Calculated properties

- Cd3In3Bi3SeS2 (Cm): PET-OMat-S (machine-learned potential) isotropic shear modulus μ (Hill approximation) 14.40 GPa, Hill Young's modulus EH 37.91 GPa, Poisson's ratio (Voigt–Reuss–Hill average) 0.316, aggregate compressional wave velocity VP 3.009 km s⁻¹, speed of sound (shear waves, polycrystal) 1.561 km s⁻¹, Debye temperature derived from elastic moduli 160.6 K
- monoclinic Br₄Cl₂Rb₂Zr (C2/m): PET-MAD-S 1.6+D3(BJ) (machine-learned potential) isotropic shear modulus μ (Hill approximation) 8.23 GPa, Hill Young's modulus EH 21.32 GPa, Poisson's ratio (Voigt–Reuss–Hill average) 0.294, aggregate compressional wave velocity VP 2.712 km s⁻¹, speed of sound (shear waves, polycrystal) 1.464 km s⁻¹, Debye temperature derived from elastic moduli 154.3 K
- monoclinic Cd₂MgPbSe₆Zn₂ (Cm): PET-OMat-S (machine-learned potential) isotropic shear modulus μ (Hill approximation) 13.95 GPa, Hill Young's modulus EH 37.07 GPa, highest Gamma-point phonon wavenumber of the calculated cell 283.7 cm-1, Poisson's ratio (Voigt–Reuss–Hill average) 0.328, aggregate compressional wave velocity VP 3.214 km s⁻¹, speed of sound (shear waves, polycrystal) 1.624 km s⁻¹
- monoclinic BiCd₂P₃Si₂ (C2): MACE-MPA-0 (machine-learned potential) isotropic shear modulus μ (Hill approximation) 16.52 GPa, Hill Young's modulus EH 45.24 GPa, Poisson's ratio (Voigt–Reuss–Hill average) 0.370, aggregate compressional wave velocity VP 4.014 km s⁻¹, speed of sound (shear waves, polycrystal) 1.826 km s⁻¹, Debye temperature derived from elastic moduli 211.2 K
- monoclinic SSe₂TeZr₂ (Pm): HSE06+D3(BJ) isotropic shear modulus μ (Hill approximation) 29.00 GPa, Hill Young's modulus EH 69.68 GPa, Poisson's ratio (Voigt–Reuss–Hill average) 0.202
- tetragonal Ge₃Mg₄Sr (P4/mmm): PET-OMAD-S (machine-learned potential) isotropic shear modulus μ (Hill approximation) 31.89 GPa, Hill Young's modulus EH 78.05 GPa, C11 95.02 GPa, C12 14.83 GPa, C13 29.26 GPa, C33 87.47 GPa
- BaCrF6 (R-3): SevenNet-0 (machine-learned potential) isotropic shear modulus μ (Hill approximation) 10.13 GPa, Hill Young's modulus EH 23.58 GPa, C11 22.50 GPa, C12 0.08 GPa, C13 10.02 GPa, C33 24.36 GPa
- orthorhombic CaO₄SnSr (Pmc2₁): HISS isotropic shear modulus μ (Hill approximation) 66.86 GPa, Hill Young's modulus EH 171.6 GPa, highest Gamma-point phonon wavenumber of the calculated cell 652.4 cm-1, alloy formation enthalpy from the Pbam parent compounds Ca₂SnO₄ and Sr₂SnO₄ 9.111 meV atom⁻¹, Poisson's ratio (Voigt–Reuss–Hill average) 0.283, aggregate compressional wave velocity VP 6.409 km s⁻¹